Compound & Symmetry & Method & Calculated band-gap energy [eV] \\
\hline
HZO (HfZrO4) & I4_1/a & mBJ & 5.45 \\